First-principles data

Compound; Space group; Case; Theory; Remark; Result
Si(111), with one H on each top Si atom; -; reaction Si-H* + SiCl4 → Si-SiCl3* + HCl (ligand exchange on a hydrogen-ended surface), 1.15 nm² cell; transition-state theory on HSE06-D3(BJ)//r2SCAN+rVV10; not checked against measurements; "base-10 logarithm of the forward reaction rate constant (s⁻¹) from the adsorbed complex at 300 °C -9.7; base-10 logarithm of the forward reaction rate constant (s⁻¹) from the adsorbed complex at 400 °C -6.3"
Cu; Fm-3m; solute Mn on the (111) surface, unreconstructed, with the A step (close-packed, with a square microfacet), on the vicinal (557) surface with terraces 12.4 Å wide, one Mn per 7.6 Å of step, with Mn in place of a top-layer Cu atom at the step's foot; r2SCAN+rVV10 on rescaled PBEsol geometries; -; μ(Mn) 4.1 μB
thermal ALD of Ni2Si on Ni-terminated δ-Ni2Si(100) (axes b < a < c) from Ni(iPr-amd)2, then SiH3CH3; -; doses: 10 Pa for 2 s then 100 Pa for 10 s, with 5 s purges, iPr-amd: N,N'-diisopropylacetamidinate; a mean-field microkinetic model on rev-vdW-DF2 (worse than guessing on published processes); "this model missed its lab check; growth from the precursor alone may be false; the model has no sink for the precursor's carbon, so any that stays limits growth; saturation is unsure, as dense layers rebuild the surface; by-products leave only because the model's crowding weakens their binding; unlimited, CVD-like growth from an endless supply of gas, off the film's composition, with solid C favoured; the precursor alone deposits more if its residues can form a compound"; "net Ni GPC at 400 °C 700 atoms/nm²; net Si GPC at 400 °C 1400 atoms/nm²"
Σ13 (431)[-111] symmetric tilt grain boundary in diamond-cubic Ge; -; -; hybrid DFT (HSE06); not checked against measurements; work of separation per unit area 1.79 J/m^2
a 5-atom Ir cluster on bare β-Mo2N(001); -; lowest flat-lying form; DFT-PBEsol; -; "closest Ir···Ir contact within the cluster 2.69 angstrom; d_min(N_surf) 1.93 angstrom; Σq_Bader over the cluster atoms -3.20 e; net spin magnetisation of the cluster by Hirshfeld partitioning 0.0 μB; binding energy of the cluster to the surface, relative to the free cluster in the same frozen geometry (positive if bound) 26.13 eV"
excess Na atom in non-crystalline Si3N4; -; q = +1 e, Fermi level in mid-gap, arithmetic mean over the global-minimum sites of the cells; HSE06 on r2SCAN geometries; "not checked against measurements; a learned potential made the glass; the guest binds to a flaw of the glass in some cells"; solution energy relative to a free Na atom -1.99 eV
YF3 (010) surface; -; reaction Y(hfac)* + F* + Hhfac(g) → Y(hfac)2* + HF(g) at a top Y atom (originally bonded to 8 F), 1.66 nm^2 surface supercell; RPBE//r2SCAN+rVV10; "not checked against measurements; a state may be metastable"; energy of reaction for ligand uptake 1.36 eV
F-adsorbed Mo(100) (θ = 7.6 F/nm², initially adsorbate-free surface); -; 0.79 nm^2 surface supercell; r2SCAN+rVV10; "r2SCAN+rVV10's magnetism here may be an artefact; this method missed its lab check on level shifts"; "electronic work function 5.35 eV; work function change relative to the unmodified surface 1.20 eV"
zinc(II) oxide; -; Sn incorporated on the Zn sublattice complexed with Li incorporated on the Zn sublattice (SnZn–LiZn), charge +1, atom: Sn with 5 O at 1.97 to 2.15 Å, part of the defect; PBEsol ΔSCF on r2SCAN geometries; such values missed their lab check, which had only other elements; Sn 3d XPS chemical shift vs. Sn on the Zn site (q = +2) -0.90 eV
aqueous-phase scission of the germanium–tellurium bond in GeH2(OH)-TeGeH3 (a molecular model for GeTe) by H3PO4; -; explicit solvation by 3 extra waters, 1 molar etchant, direct channel, not via an adduct; r2SCAN-D4/SMD//B3LYP-D4; "this method missed its lab check; the vibrations don't confirm a saddle"; "ΔG‡ at 25 °C (maximum rise in G from the reactants or any prior minimum) 68.9 kJ/mol; log10(k_Eyring/s⁻¹) per bond at 25 °C with 1 mol/L etchant 0.7"
3C-silicon carbide; F-43m; Ga incorporated on the C sublattice (GaC), charge state +2, 3 unpaired electrons; PBEsol (partly with r2SCAN force constants) + T-matrix; "not checked against measurements; the defect's scattering is probably a little low; a weak resonance can come from the cell's size; leaves out scattering by the defect's spin or reorientation; from a small supercell, whose images affect the defect strongly"; resonant frequency of phonon–defect scattering 3.9 THz
one Au atom on free-standing single-layer 1H-MoS2 with 3 vacant S columns around one ring; -; as-landed position, N_sheet = 75 with PBC; HSE06+rVV10 on r2SCAN+rVV10 geometries; -; "E_HOMO − E_vac (atom side) -5.86 eV; LUMO level, with the atom-side vacuum level as zero -5.12 eV"